First-principles data

## (-111)-oriented monoclinic HfO2 after surface hydroxylation (2.3 × 10¹⁴ terminal and 2.3 × 10¹⁴ bridging OH groups/cm²), surface Hf atom (bonded to 6 O, and to S of the adsorbate; 1.8 Å below the adsorbate-free surface's top heavy atom) beside intact adsorbed EtSH, adsorbed at a surface density of 0.76 × 10¹⁴ per cm²
r2SCAN ΔSCF on r2SCAN+rVV10 geometries results
remark: its lab check passed, but had no case like this; less sure for a transition metal in a compound
hafnium 4f7/2 core-electron binding energy shift (ΔCEBE) from the same level in the substrate: 0.10 eV
initial-state component of the Hf 4f7/2 binding energy shift with respect to the substrate line: 0.11 eV
core-hole screening contribution to the Hf 4f7/2 BE shift relative to the substrate signal: -0.01 eV